Calculated properties

surface step SiHN(C(CH3)(NCH3))(CH3)* → Me-amd* + SiH* on the Ni/Si-terminated NiSi(010) surface (axes b < a < c), Me-amd: N,N'-dimethylacetamidinate; harmonic transition-state theory on r2SCAN+rVV10//rev-vdW-DF2 (remark: the same calculation in rev-vdW-DF2 missed its lab check on barriers); log10(kf/s⁻¹) at 200 °C 8.3; log10(kf/s⁻¹) at 300 °C 9.2; log10(kf/s⁻¹) at 400 °C 9.8; lg(k_rev/s⁻¹) at 300 °C, site-normalised, unit coverages 2.9
argutite (germanium dioxide), Al_Ge-Ga_Ge complex, charge 0, spin 1, about Cs symmetry, nucleus: Al with 6 O at 1.84 to 2.00 Å, part of the defect, 2.0 Å from the atom with the most spin; HSE06; quadrupole coupling constant CQ(²⁷Al) -4.67 MHz; η 0.67; site spin magnetisation (Voronoi-cell integration) -0.007 electrons; net s-electron spin within the atom's projector augmented-wave sphere -0.002 electrons; atomic p spin population ρp (PAW sphere) -0.004 electrons; Nd↑ − Nd↓ in the atom's PAW sphere -0.002 electrons
slab model of the orthorhombic Pca21 ZrO2 (011) surface (free-standing, 12 cation layers), polar axis [001], adsorbed species: OH⁻ (positive face) and H⁺ (negative face), 1 each per 38 Å²; one-shot HSE06 on r2SCAN+rVV10 orbitals and geometries (remark: not checked against measurements; the bare film is only metastable; sensitive to the arrangement of H); ionisation energy change ΔIE from the bare film (bulk band-edge reference, two-face average) 0.20 eV
gaseous As(NHMe)3, name: tris(methylamino)arsine; G0W0@ωB97X-D3(BJ)//ωB97X-D3(BJ); EB of occupied level 1 (numbered from the HOMO, degenerate levels grouped) 8.4 eV; EB of occupied level 2 (numbered from the HOMO, degenerate levels grouped) 8.7 eV; EB of occupied level 3 (numbered from the HOMO, degenerate levels grouped) 9.8 eV; EB of occupied level 4 (numbered from the HOMO, degenerate levels grouped) 10.6 eV; EB of occupied level 5 (numbered from the HOMO, degenerate levels grouped) 12.0 eV; EB of occupied level 6 (numbered from the HOMO, degenerate levels grouped) 12.6 eV
the gas-phase dissociative electron attachment e⁻ + CoCp(CO)(CNMe) → CoCp(CO)⁻ + CNMe, CNMe: methyl isocyanide; PBE0-D3(BJ)//ωB97X-D3(BJ) (remark: not checked against measurements; the double hybrid and the other functionals disagree); thermochemical threshold Eth(0 K) 0.54 eV
zircon-type hafnium silicate, Si_Hf-Ti_Hf complex, charge +1, spin 1/2, about C1 symmetry, nucleus: Si with 4 O at 1.56 to 1.68 Å, 1.68 Å from the atom with the most spin; r2SCAN on HSE06 geometries (remark: the isotropic part lacks core polarization); isotropic hyperfine interaction with the ²⁹Si nucleus 27.8 MHz; ²⁹Si anisotropic hyperfine parameter b (with A∥ = a + 2b) -0.54 MHz
GaN (gallium nitride), Ca_Ga-Ge_Ga complex, charge +1, spin 1/2, about C1 symmetry, nucleus: Ga with 4 N at 1.92 to 1.96 Å, 1.96 Å from the atom with the most spin, the higher in isotropic coupling's size of 2 such; r2SCAN on HSE06 geometries; e²qQ/h for ⁶⁹Ga 17.3 MHz; site spin magnetisation (Voronoi-cell integration) -0.008 electrons
bare cubic TaN(100), distorted, C atom (bonded to H and 2 C, and to Ta of the surface; C-C 1.39 to 1.52 Å, C-surface Ta 2.47 Å) of intact adsorbed Ru(EtCp)2, coverage 0.65 per nm²; r2SCAN ΔSCF on r2SCAN+rVV10 geometries (remark: its lab check passed, but had no case like this; the thin slab distorts; the surface is metastable, as it has a lower form; a lower magnetic state wasn't used; partly dissociated, with a bond stretched by over 18%; the slab is probably too thin, so it may be 0.4 eV off; a bond of the surface opens); C 1s binding energy (referenced to the Fermi level, calibrated to one measured line) 283.99 eV
Sb substituting for Si at the coincidence interface of C54 TiSi2(001) with bcc Ta(110), substituting for Si 0.9 Å from the interface plane, one solute atom per 1.18 nm², matched at 6:15 surface cells, rotated by 10.7°, Ta strained by 1.6% and 0.2%, with a the shortest axis and c the longest; r2SCAN (remark: not checked against measurements; an idealized interface, with no sites tried inside the Ta); segregation energy relative to a substitutional site in bulk TiSi2 (negative = favorable segregation) -0.52 eV
MoP (molybdenum phosphide) in P-6m2, Ga_Mo, rich limits from the elemental reference phases or the onset of spontaneous vacancy formation, neglecting secondary compound phases; optB86b-vdW on r2SCAN geometries (remark: not checked against measurements); solution energy of Ga under Mo-rich conditions, relative to bulk Ga 3.45 eV; solution energy of Ga under P-rich conditions, relative to bulk Ga 2.08 eV
amorphous ternary oxide containing gallium and zinc in a mole ratio of 1 to 2, O atom (bonded to 2 Ga and 2 Zn; 2.74 Å from the defect) at an O vacancy holding two H (charge +2; as one H on metal and a hydroxyl; the missing O was bonded to 2 Ga and 1 Zn; nearest metals Ga at 1.9 Å, Ga at 1.9 Å, Ga at 2.9 Å, Zn at 3.0 Å and Zn at 3.3 Å); HSE06 on r2SCAN geometries (remark: such values missed their lab check; a learned potential made the glass); ¹⁷O quadrupolar coupling constant C_Q 2.23 MHz
bare Al(111), ordered monolayer of the sulfonic acid C12H26O3S (R-SO3H → RSO3* + ½ H2, R = dodecyl), 4.84 molecules per nm², 1 per cell; optB88-vdW on rev-vdW-DF2 geometries (remark: not checked against measurements; noisy by about 0.05 eV); work function of the bare surface 4.26 eV